Calculated properties

β-TaNO by PBEsol → lowest optical phonon at the zone centre (negative if imaginary) 130.7 cm⁻¹, mean lattice thermal conductivity at 300 K 25.68 W/(m K), mean lattice thermal conductivity at 300 K with a single isotope of each element 25.70 W/(m K)
YVS₄ (P1̄, no. 2), at p = 2 GPa by PET-OMat-S+D3(BJ) (machine-learned potential) → lowest optical phonon at the zone centre (negative if imaginary) 82.37 cm⁻¹
BaBi₂O₄ (C2/m, no. 12), -1.2% equibiaxial strain in (100) by PET-OMAD-S+D3(BJ) (machine-learned potential) → lowest optical phonon at the zone centre (negative if imaginary) 42.14 cm⁻¹
V2AgPd5 (I4/mmm), on the lattice of V2NiPd5 by SevenNet-l3i5 (machine-learned potential) → lowest optical phonon at the zone centre (negative if imaginary) -47.22 cm⁻¹
In₂AlGaS₄ (P1, no. 1) by r²SCAN → lowest optical phonon at the zone centre (negative if imaginary) 34.74 cm⁻¹, mean electronic relative permittivity 7.753, long-wavelength refractive index (mean over directions) 2.784
Sc₃Zr (Pm3̄m, no. 221) by HSE06 → lowest optical phonon at the zone centre (negative if imaginary) 113.3 cm⁻¹
Ti₂Te (P6₃/mmc, no. 194) by PET-OMAD-S (machine-learned potential) → lowest optical phonon at the zone centre (negative if imaginary) 75.09 cm⁻¹
LaCO₃F (P6̄2m, no. 189) by PBEsol → lowest optical phonon at the zone centre (negative if imaginary) 53.33 cm⁻¹, mean electronic relative permittivity 3.364, long-wavelength refractive index (mean over directions) 1.834, birefringence (extraordinary less ordinary index) 0.139
V₅Mg (Cmmm, no. 65) by PBEsol → lowest optical phonon at the zone centre (negative if imaginary) 123.9 cm⁻¹
kesterite-type CZTSe, +0.5% equibiaxial strain in (100) by r²SCAN → lowest optical phonon at the zone centre (negative if imaginary) 61.38 cm⁻¹
chalcopyrite AGS, +1.2% uniaxial deformation along [110] by MACE-MPA-0 (machine-learned potential) → lowest optical phonon at the zone centre (negative if imaginary) 41.80 cm⁻¹
ZGP (P4̄m2, no. 115) by PBEsol → lowest optical phonon at the zone centre (negative if imaginary) 90.81 cm⁻¹
InGaNAs (R3m, no. 160), -1% equibiaxial strain in (0001) by MACE-MPA-0 (machine-learned potential) → lowest optical phonon at the zone centre (negative if imaginary) 35.29 cm⁻¹
Al₅P₃AsSb (R3m, no. 160) by r²SCAN → lowest optical phonon at the zone centre (negative if imaginary) 51.99 cm⁻¹, lattice thermal conductivity across the c axis at 300 K 42.27 W/(m K)
Ag₂Zn (I4/mmm, no. 139), +2.4% equibiaxial strain in (100) by MACE-MPA-0 (machine-learned potential) (remark: doubtful: it relaxed to a cell whose proportions differ from the given one's by over 8%) → lowest optical phonon at the zone centre (negative if imaginary) 73.07 cm⁻¹
RbLaS2 (R-3m) by PBEsol → lowest optical phonon at the zone centre (negative if imaginary) 68.84 cm⁻¹, mean lattice thermal conductivity at 300 K 3.048 W/(m K), lattice thermal conductivity across the c axis at 300 K 3.636 W/(m K), lattice thermal conductivity along the c axis at 300 K 1.871 W/(m K), mean lattice thermal conductivity at 300 K with a single isotope of each element 3.064 W/(m K)
Cu3Au-type PtCu₃, at p = 3 GPa by r²SCAN → lowest optical phonon at the zone centre (negative if imaginary) 142.8 cm⁻¹
Ru₂Ga₃ (I4/mmm, no. 139) by MACE-MPA-0 (machine-learned potential) → lowest optical phonon at the zone centre (negative if imaginary) 96.30 cm⁻¹
V₅Mo (P3̄m1, no. 164), -1.2% equibiaxial strain in (0001) by HSE06 → lowest optical phonon at the zone centre (negative if imaginary) 158.6 cm⁻¹
lithium iodide (P3̄m1, no. 164) by rev-vdW-DF2 → lowest optical phonon at the zone centre (negative if imaginary) 47.77 cm⁻¹
YCuZn₄ (R3m, no. 160) by SevenNet-l3i5 (machine-learned potential) → lowest optical phonon at the zone centre (negative if imaginary) 38.40 cm⁻¹
WCo (Pmma, no. 51) by PBEsol → lowest optical phonon at the zone centre (negative if imaginary) 71.45 cm⁻¹
Sc₂In₂BN₅ (R3m, no. 160) by r²SCAN → lowest optical phonon at the zone centre (negative if imaginary) -578.9 cm⁻¹
In5Ga2P7 (I-4m2) by PBEsol → lowest optical phonon at the zone centre (negative if imaginary) 44.19 cm⁻¹